Calculated properties

As measured, V (bcc, Im-3m) has a mean surface energy of 2.5 J/m². At the DFT-PBE level, the (110) surface of V (Im-3m) (10.6 Å film) shows a surface energy of 2.37 J/m².

In experiments on Ag (Fm-3m), the mean surface energy is 1.14 J/m². At the SCC-DFTB (tight binding) level, the (0001) surface plane of Ag (No. 166) (21.0 Å film) shows a surface energy of 1.05 J/m².

According to MACE-MPA-0 (machine-learned potential), the (100) surface plane of Sr2TiSnO6 (No. 87) (8.5 Å film) has a surface energy of 1.01 J/m².

According to PET-OMat-S (machine-learned potential), the (110) surface of MnFe2Co (P4mm) (5.9 Å film) has a surface energy of 2.45 J/m².

According to PET-OMat-S+D3(BJ) (machine-learned potential), the (11-20) surface plane of GaAlSb2 (No. 160) (11.0 Å film) has a surface energy of 0.71 J/m².

According to DFT-PBE, the (010) surface of Ta2Mo3 (Fmmm) (4.6 Å film) has a surface energy of 2.61 J/m².

At the MACE-MPA-0+D3(BJ) (machine-learned potential) level, the (11-20) surface plane of MgCdSSe (No. 156) (8.3 Å film) shows a surface energy of 0.54 J/m².

At the PET-MAD-S 1.6 (machine-learned potential) level, the (010) surface plane of TaTi2C3 (No. 71) (6.6 Å film) shows a surface energy of 1.93 J/m².

At the DFT-PBEsol level, the (110) surface plane of RuIrGeSi (No. 99) (10.3 Å film) shows a surface energy of 1.40 J/m².

According to DFT-PBE, the (100) surface plane of LaCuOTe (No. 129) (4.2 Å film) has a surface energy of 0.44 J/m².

According to MACE-MPA-0 (machine-learned potential), the (010) surface plane of TiGeO4 (No. 65) (16.3 Å film) has a surface energy of 0.82 J/m².

According to DFT-r2SCAN, the (11-20) surface of Be2BiI (P3m1) (10.3 Å film) (remark: doubtful: it includes the strain energy of another functional's geometry) has a surface energy of 0.01 J/m².

According to DFT-PBE, the (11-20) surface plane of CdHgSSe (No. 160) (4.3 Å film) has a surface energy of 0.16 J/m².

According to PET-OMat-S (machine-learned potential), the (001) surface plane of FeCo2Se4 (No. 12) (5.4 Å film) has a surface energy of 0.57 J/m².

According to Stillinger-Weber (force field), the (100) surface plane of Zn5S2Se2Te (No. 119) (8.1 Å film) has a surface energy of 0.94 J/m².

According to PET-OMAD-S (machine-learned potential), the (001) surface plane of TlCl (No. 225) (9.8 Å film) has a surface energy of 0.10 J/m².

According to WC, the (110) surface plane of zinc-blende HgSe (No. 216) (8.8 Å film) (remark: doubtful: it includes the strain energy of another functional's geometry) has a surface energy of 0.24 J/m².

At the PET-MAD-S 1.6 (machine-learned potential) level, the (110) surface of B2 ScRu (Pm-3m) (9.1 Å film) shows a surface energy of 2.14 J/m².

According to DFT-PBEsol, the (100) surface plane of ThMn2Ge2 (No. 139) (4.0 Å film) has a surface energy of 1.89 J/m².

According to DFT-r2SCAN, the (001) surface plane of Co2Cu (No. 10) (18.2 Å film) (remark: doubtful: it includes the strain energy of another functional's geometry) has a surface energy of 1.78 J/m².

According to DFT-PBE, the (001) surface of RuPtGeSi (P21) (14.7 Å film) has a surface energy of 1.07 J/m².

According to PET-MAD-S 1.6 (machine-learned potential), the (110) surface of zinc-blende CdS (F-43m) (10.3 Å film) has a surface energy of 0.46 J/m².

Measurements on SiO2 (phase not stated) find a mean surface energy of 0.287 J/m². According to PBE+D3(BJ), the (001) surface of alpha-cristobalite SiO2 (P43212) (8.8 Å film) (remark: doubtful: it includes the strain energy of another functional's geometry) has a surface energy of 2.06 J/m².

In experiments on GaP (F-43m), the surface energy is 1.5 J/m² (single crystal, (110) face, indentation bend fracture). At the revPBE level, the (10-10) surface plane of wurtzite GaP (No. 186) (13.3 Å film) (remark: doubtful: it includes the strain energy of another functional's geometry) shows a surface energy of 0.55 J/m².